Simulation summary

Crystal	Symmetry	Functional	Calculated band-gap energy [eV]
AgLa₂Y	P4mm	HISS+SOC	0.00